HSE06 ΔSCF on r²SCAN geometries gives the V_O–H_i complex in rhombohedral LaAlO3 [R-3c] (charge +1, atom: Al with 5 O at 1.83 to 1.88 Å, 2.0 Å from the defect) (remark: such values missed their lab check, which had only other elements; the H fills the vacancy) a core-level Al 2p binding-energy shift (relative to the perfect crystal) of 0.19 eV.
PBEsol ΔSCF on HSE06 geometries gives an Al atom (bonded to 5 O at 1.79 to 1.90 Å; 2.3 Å from the defect's centre; 0.8 Å into the amorphous Al2O3 from the interface) at an O vacancy (charge -1; spin moment 1 μB; at the interface) in a stack of interface model of orthorhombic Hf0.5Zr0.5O2(100) on a-Al2O3 (remark: atoms' shifts narrowly missed their lab check; one small model of the interface; the alloy is an ordered stand-in; the mean of any spin-split line; the frozen core made Al's shifts 12% off in test molecules) a core-level Al 2p binding-energy shift (relative to the same atom without the defect) of -0.24 eV.
r²SCAN ΔSCF predicts that the Y_Al–N_i complex in AlN (charge +3, atom: Al with 6 N at 1.82 to 2.33 Å and 1 Al at 2.63 Å, 2.3 Å from the defect) (remark: such values missed their lab check, which had only other elements; an unsure alignment) has a core-level Al 2p binding-energy shift (relative to the perfect crystal) of 1.98 eV and an initial-state part of the Al 2p shift (relative to the perfect crystal) of 2.06 eV.
PBEsol ΔSCF on HSE06 geometries predicts that an Al atom (bonded to 3 N at 1.89 to 1.95 Å; 1.8 Å from the defect's centre; 5.8 Å into the Al0.25Ga0.75N from the interface at the metal face (0001) of Al0.25Ga0.75N) at an N vacancy (charge 0; spin moment 1 μB; 5.8 Å into the Al0.25Ga0.75N from the interface at the N face (000-1) of Al0.25Ga0.75N) in a stack of Si3N4/Al0.25Ga0.75N system (polar Al0.25Ga0.75N orientations) (remark: atoms' shifts narrowly missed their lab check; one small model of the interface; the mean of any spin-split line; the frozen core made Al's shifts 12% off in test molecules) has a core-level Al 2p binding-energy shift (relative to the mean line inside the Al0.25Ga0.75N without the defect) of 0.00 eV.
r²SCAN ΔSCF predicts that the Al_La–H_i complex in hexagonal La2O3 (charge +1, atom: Al with 4 O at 1.79 to 1.80 Å, part of the defect) (remark: such values missed their lab check, which had only other elements) has a core-level Al 2p binding-energy shift (relative to Al on La's site at charge 0) of 0.01 eV, an initial-state part of the Al 2p shift (relative to Al on La's site at charge 0) of 0.01 eV and a final-state (screening) part of the Al 2p shift (relative to Al on La's site at charge 0) of 0.00 eV.
HSE06 ΔSCF on r²SCAN geometries gives the Al_Ti–Y_Ti complex in anatase TiO2 (charge 0, atom: Al with 6 O at 1.80 to 2.02 Å, part of the defect) (remark: such values missed their lab check, which had only other elements) a core-level Al 2p binding-energy shift (relative to Al on Ti's site at charge -1) of 0.40 eV.
r²SCAN ΔSCF on HSE06 geometries predicts that an Al atom (bonded to 4 O at 1.71 to 1.81 Å; 1.9 Å from the defect's centre; 1.9 Å into the amorphous Al2O3 from the interface) at an O vacancy (charge +2; at the interface) in a stack of Al2O3-covered, cation-terminated In0.5Ga0.5As(001) (remark: atoms' shifts narrowly missed their lab check; one small model of the interface; the alloy is an ordered stand-in; the frozen core made Al's shifts 12% off in test molecules) has a core-level Al 2p binding-energy shift (relative to the mean line inside the amorphous Al2O3 without the defect) of 0.27 eV.
PBEsol ΔSCF on HSE06 geometries gives an Al atom (bonded to 5 O at 1.75 to 2.01 Å; 3.0 Å from the defect's centre; 3.1 Å into the amorphous Al2O3 from the interface) at an O vacancy with added S (charge +6; 0.9 Å into the amorphous Al2O3 from the interface) in a stack of a-Al2O3 on a-InGaZn4O7 (remark: atoms' shifts narrowly missed their lab check; one small model of the interface; includes a wider rearrangement of the stack; an unsure alignment; atoms move off their sites; the passivant doesn't stay bonded at the defect; the frozen core made Al's shifts 12% off in test molecules) a core-level Al 2p binding-energy shift (relative to the same atom without the defect) of 1.50 eV, an initial-state part of the Al 2p shift (relative to the same atom without the defect) of 1.57 eV and a final-state (screening) part of the Al 2p shift (relative to the same atom without the defect) of -0.07 eV.
PBEsol ΔSCF on HSE06 geometries gives an Al atom (bonded to 3 O at 1.78 to 1.83 Å and 1 Al at 2.66 Å; 1.5 Å from the defect's centre; 4.7 Å into the amorphous Al2O3 from the interface) at an O vacancy (charge 0; 5.1 Å into the amorphous Al2O3 from the interface) in a stack of a-HfO2 on a-Al2O3 (remark: atoms' shifts narrowly missed their lab check; one small model of the interface; the frozen core made Al's shifts 12% off in test molecules) a core-level Al 2p binding-energy shift (relative to the same atom without the defect) of -0.81 eV, an initial-state part of the Al 2p shift (relative to the same atom without the defect) of -0.21 eV and a final-state (screening) part of the Al 2p shift (relative to the same atom without the defect) of -0.60 eV.
PBEsol ΔSCF on HSE06 geometries predicts that an Al atom (bonded to 3 O at 1.79 to 1.81 Å and 1 Al at 2.46 Å; 1.6 Å from the defect's centre; 6.9 Å into the amorphous Al2O3 from the other interface) at an O vacancy (charge 0; 6.7 Å into the amorphous Al2O3 from the interface) in a stack of Al2O3 on (001)-oriented Si (remark: atoms' shifts narrowly missed their lab check; one small model of the interface; includes a wider rearrangement of the stack; the frozen core made Al's shifts 12% off in test molecules) has a core-level Al 2p binding-energy shift (relative to the mean line inside the amorphous Al2O3 without the defect) of -1.16 eV, an initial-state part of the Al 2p shift (relative to the mean line inside the amorphous Al2O3 without the defect) of -0.70 eV and a final-state (screening) part of the Al 2p shift (relative to the mean line inside the amorphous Al2O3 without the defect) of -0.46 eV.
PBEsol ΔSCF on r²SCAN geometries gives the Al_Mg–B_Mg complex in MgO (charge +2, atom: Al with 6 O at 1.92 to 2.05 Å, part of the defect) (remark: such values missed their lab check, which had only other elements) a core-level Al 2p binding-energy shift (relative to Al on Mg's site at charge +1) of 0.07 eV.